First-principles data

When monoclinic Ta2V2CN3 (C2/m) is calculated with r2SCAN meta-GGA, the mean density of states in a window of roughly ±0.2 eV centred on EF is 0.416 states/eV per atom. We ran DFT (PBE) on hexagonal Cs2Cd2Cl3Br3 (P-6m2) (biaxially strained by +2% in the (10-10) plane) and found that its strain energy per atom is 1.730 meV/atom and its average in-plane normal stress (+ tensile, − compressive) is 0.474 GPa.